Computed values

Within GGA-PBEsol, the (11-20) surface of KTlI2 (R-3m) (4.9 Å film) is found to have an E_vac − E_CBM of 1.98 eV.
Within HSE, a Co_Cu center in spinel GeCu2O4 (I4_1/amd, no. 141) (1 in every 8 substituted) (remark: not the ground state) is found to have a calculated widest band gap in the vicinity of the Fermi level of 2.841 eV, a calculated energy gap between occupied and unoccupied states of 2.841 eV, a total magnetic moment per cell of 10 μ_B and a largest on-site spin moment of 2.655 μ_B.
Within GGA-PBEsol, ZnBaSe2 (Pnma, no. 62) is found to have a cell volume per atom of 28.4 Å³ per atom.
Within r²SCAN, a Te_Sb center (site 3 of 3) in Ga7As2Sb5 (I-4m2, no. 119) (1 in every 10 substituted) is found to have a calculated widest band gap in the vicinity of the Fermi level of 0.225 eV and a calculated energy gap between occupied and unoccupied states of 0.000 eV.
Within GGA-PBEsol, a W_Zr center in AgPdZr (P4/nmm, no. 129) (1 in every 8 substituted) (remark: doubtful) is found to have a substitution energy E_sub of 1.23 eV.
Within PBE0, a neutral Cu_i center in AlGd3O6 (Cmc2_1, no. 36) (periodic cell with 40 atoms) is found to have a calculated widest band gap in the vicinity of the Fermi level of 3.063 eV, a calculated energy gap between occupied and unoccupied states of 1.703 eV and a largest on-site spin moment of 6.923 μ_B.
RhPd2In6 (P-3m1) was studied in MS1, where its calculated band gap equals 0.00 eV.
Within HISS, the (010) surface of HgTlCl3 (Pnma, no. 62) (6.4 Å thick film) is found to have an E_vac − E_CBM of 3.11 eV.
Within GGA-PBEsol, a neutral Vac_Si center in NiMgSi (I4/mmm, no. 139) (supercell size: 30 atoms, reference: pure elements) is found to have an E_f of 1.76 eV.
Within r²SCAN, AlTa2HfC2 (P6_3/mmc, no. 194) is found to have a unit-cell parameter a of 3.146 angstrom and a unit-cell edge length c of 19.19 angstrom.
Experimentally, undoped CdSe (hexagonal) has a band gap of 1.75 eV (direct, A valence band). Within HSE, a W_Cd center in NaCl-type CdSe (1 in every 16 substituted) is found to have a calculated widest band gap in the vicinity of the Fermi level of 0.302 eV and a calculated energy gap between occupied and unoccupied states of 0.000 eV.
CaIrFeGe2 (I-4m2) was studied in PET-OMat-S (machine-learned potential), where its cell volume per atom equals 17.6 Å³ per atom.